TaWS4, two-dimensional crystal, +1.5% uniaxial strain in its plane, at right angles to a shortest lattice vector | r2SCAN | work function: 6.00 eV
tantalum disulfide (TaS2), two-dimensional crystal, +3% biaxial strain in its plane | LDA | work function: 5.27 eV
HfSnSe2Te2, two-dimensional crystal | r2SCAN | work function: 5.62 eV
ordered SnS1.5Te0.5, two-dimensional crystal, on the lattice of W2S3Te | RPBE (remark: doubtful: the cells may differ in a second way, such as a distortion that only some of them made, so their differences needn't come from the stated change) | work function: 4.44 eV
YCI, two-dimensional crystal | PBEsol | work function: 4.48 eV
Re2Te3S, sheet | PBE+SOC (remark: doubtful) | work function: 4.18 eV
carbon (C), two-dimensional crystal, +2% uniaxial strain in its plane, at right angles to a shortest lattice vector, other dimensions held | r2SCAN | work function: 4.35 eV
tantalum carbosulfide (Ta2CS2), two-dimensional crystal | PBE+SOC | work function: 5.36 eV